{"formula": "α-cristobalite SiO2 (101) with silanol number αOH = 4.9 nm⁻² (single silanols)", "case": "surface O atom (bonded to H and Si, and to Al of the adsorbate; donating an H bond to O; 0.2 Å below the adsorbate-free surface's top heavy atom) beside intact adsorbed Al2Me6, coverage 0.61 × 10¹⁴ cm⁻²", "xc": "r²SCAN on r²SCAN+rVV10 geometries", "remark": "partly dissociated, with a bond stretched by over 18%", "ground-state q_Bader(O) [e]": -1.57, "Bader charge on O in the core-hole state, including the charge of the hole [e]": -1.10}
{"formula": "m-HfO2", "case": "hydrogen in an interstitial position paired with nitrogen in an interstitial position (H_{i}–N_{i}), in the q = 0 charge state", "xc": "r2SCAN", "Bader charge of one O atom 4.3 Å from the defect center [e]": -1.35, "Bader charge of one O atom 4.6 Å from the defect center [e]": -1.35, "Bader charge of one O atom 5.3 Å from the defect center [e]": -1.28}
{"formula": "alpha-Al2O3", "sg": "R-3c", "case": "N on O's site, charge +3, atom: O with 1 N at 1.49 Å and 3 Al at 1.86 to 2.17 Å, 1.5 Å from the defect", "xc": "r2SCAN", "O Bader charge q (ground state) [e]": -1.08, "Bader charge difference Δq of O (defective minus pristine crystal) [e]": 0.59}